Calculated properties

At the PBEsol level, a neutral Ti vacancy in Mg<sub>2</sub>TiGeO<sub>6</sub> (R3) (40 atoms/cell) shows a calculated maximum gap around the Fermi energy of 2.551 eV and a calculated highest occupied to lowest unoccupied eigenvalue gap of 0.000 eV.